Computed values

When the gas-phase reaction Ba(dmae)2 → Ba(dmae) + dmae (dmae: 2-dimethylaminoethoxo) is calculated with CCSD(T)//PBE0-D3(BJ) (remark: not checked against measurements), the bond dissociation enthalpy, ΔH_298 is 436.9 kJ/mol.